Computed values

YMo2Fe5Co5 (P-1, No. 2)
functional: r²SCAN
formation energy: 0.01 eV per atom

CuScSnS3 (Pnma, No. 62)
functional: r²SCAN
formation energy: -1.11 eV per atom